DFT results

5-layer MoS₂ with AbA BcB AbA BaB AcA stacking, stacking order: bottom → top, anions: uppercase / optB86b-vdW (remark: not checked against measurements) / ΔV (electrostatic potential averaged over atomic sites, layer 2 − layer 1, counted from the bottom) -48.7 mV / ΔV (electrostatic potential averaged over atomic sites, layer 3 − layer 2, counted from the bottom) 56.4 mV / ΔV (electrostatic potential averaged over atomic sites, layer 4 − layer 3, counted from the bottom) -0.1 mV / ΔV (electrostatic potential averaged over atomic sites, layer 5 − layer 4, counted from the bottom) -65.1 mV
a 7-layer stack of WSe2 in AbA BcB CaC AbA BcB CaC AbA stacking, sites lettered from the bottom, anions in capitals / LDA (remark: not checked against measurements) / ΔV (electrostatic potential averaged over atomic sites, layer 2 − layer 1, counted from the bottom) -52.6 mV / ΔV (electrostatic potential averaged over atomic sites, layer 3 − layer 2, counted from the bottom) -65.9 mV / ΔV (electrostatic potential averaged over atomic sites, layer 4 − layer 3, counted from the bottom) -65.3 mV / ΔV (electrostatic potential averaged over atomic sites, layer 5 − layer 4, counted from the bottom) -65.1 mV / ΔV (electrostatic potential averaged over atomic sites, layer 6 − layer 5, counted from the bottom) -65.4 mV / ΔV (electrostatic potential averaged over atomic sites, layer 7 − layer 6, counted from the bottom) -78.5 mV
5-layer stack of BN in Ab Ca Ac Ca Ac stacking, stacking order: bottom → top, anions: uppercase / LDA (remark: not checked against measurements) / ΔV (electrostatic potential averaged over atomic sites, layer 2 − layer 1, counted from the bottom) -128.7 mV / ΔV (electrostatic potential averaged over atomic sites, layer 3 − layer 2, counted from the bottom) -2.4 mV / ΔV (electrostatic potential averaged over atomic sites, layer 4 − layer 3, counted from the bottom) -0.2 mV / ΔV (electrostatic potential averaged over atomic sites, layer 5 − layer 4, counted from the bottom) -17.1 mV